{"compound": "a-HfO2 slab with 6.7 surface OH per nm²", "system": "reaction O-H* + Hf(NO3)4 → O-Hf(NO3)3* + HNO3 at a full inhibitor layer of (dimethylamino)trimethylsilane (bound by SiMe3(NMe2) + H* → SiC3H9* + C2H7N; 2.5 per nm²), 1.19 nm² supercell", "method": "r²SCAN+rVV10", "remark": "not checked against measurements; one patch of a glass that a learned potential made", "reaction energy (from the separated reactants to the separated products) [eV]": -0.77}
{"compound": "clean (111) surface of copper", "system": "reaction C2H5S2* → C2H4S + SH* at a full inhibitor layer of 1,2-ethanedithiol (bound by ethanedithiol → C2H5S2* + ½ H2; 6.1 per nm²), 1.48 nm² supercell", "method": "rev-vdW-DF2//r²SCAN+rVV10", "remark": "r2SCAN+rVV10 missed its lab check on layers' densities and losses; its electronic state is in doubt", "activation barrier [eV]": 1.85}
{"compound": "a-Ta2O5 slab with 4.7 surface OH per nm²", "system": "MoCl5 adsorbed on a full inhibitor layer of trimethoxy(propyl)silane (bound by Si(nPr)(OMe)3 + H* → SiC5H13O2* + CH4O; 1.6 per nm²), less one molecule per cell,, in-plane cell area 1.27 nm², pressure of the gas 10 Pa", "method": "transition-state theory on optB88-vdW//r²SCAN+rVV10", "remark": "not checked against measurements; one patch of a glass that a learned potential made; the slab has a lower form; with estimated vibrations", "log10 of the equilibrium fractional coverage by the intact molecule, ignoring reactions (400 °C)": -3.0}
{"compound": "a-SiO2 slab with 4.1 surface OH per nm²", "system": "reaction O-[C3H9Si]* + TiBr4 → O-TiBr3* + [C3H9Si]Br at a full inhibitor layer of (dimethylamino)trimethylsilane (bound by SiMe3(NMe2) + H* → SiC3H9* + C2H7N; 2.8 per nm²), less one molecule per cell,, 1.45 nm² supercell", "method": "r²SCAN+rVV10", "remark": "not checked against measurements; one patch of a glass that a learned potential made; the slab has a lower form", "transition-state energy (relative to the separated reactants) [eV]": 1.45, "activation barrier (from the adsorbed state) [eV]": 1.95, "reaction energy (from the separated reactants to the adsorbed products) [eV]": 0.04, "reaction energy (from the separated reactants to the separated products) [eV]": 0.12}
{"compound": "clean (110) surface of tungsten", "system": "reaction Ru(tmm)(CO)3 → Ru(tmm)(CO)2* + CO* (Ru(tmm)(CO)3 = tricarbonyl(trimethylenemethane)ruthenium) at a full inhibitor layer of aniline (bound by aniline → C6H6N* + ½ H2; 2.7 per nm²), in-plane cell area 1.48 nm², pressure of the gas 10 Pa", "method": "transition-state theory on optB88-vdW//r²SCAN+rVV10", "remark": "not checked against measurements; with estimated vibrations", "Arrhenius activation energy of the reaction from the adsorbed state (250 °C) [eV]": 0.37, "log10 of the rate constant of the reaction from the adsorbed state in s⁻¹ (250 °C)": 6.8, "log10 of the reverse rate constant in s⁻¹ (250 °C)": 4.3, "log10 of the forward rate per site in s⁻¹, ignoring the reverse reaction (250 °C)": 0.2}
{"compound": "clean TiN(100)", "system": "reaction [CHO2]* + Mo(CO)6 → [CHO2]Mo(CO)5* + CO at a full inhibitor layer of HCOOH (bound by HCOOH → CHO2* + ½ H2; 5.6 per nm²), less one molecule per cell,, in-plane cell area 1.78 nm², pressure of the gas 10 Pa", "method": "transition-state theory on optB88-vdW//r²SCAN+rVV10", "remark": "not checked against measurements; from a constrained structure, not a true saddle; its electronic state is in doubt; with estimated vibrations", "Arrhenius activation energy of the reaction from the adsorbed state (250 °C) [eV]": 1.65, "log10 of the rate constant of the reaction from the adsorbed state in s⁻¹ (250 °C)": -2.8}
{"compound": "clean (0001) surface of ruthenium", "system": "reaction Ru(tmm)(CO)3 → C7H5O3Ru* + H* (by C-H scission; Ru(tmm)(CO)3 = tricarbonyl(trimethylenemethane)ruthenium) at a full inhibitor layer of butyltrihydroxysilane (bound by Si(nBu)(OH)3 → SiC4H11O3* + ½ H2; 5.1 per nm²), less one molecule per cell,, 1.57 nm² supercell", "method": "r²SCAN+rVV10", "remark": "not checked against measurements; the reference layer relaxed to a lower form", "reaction energy (from the separated reactants to the adsorbed products) [eV]": 0.04}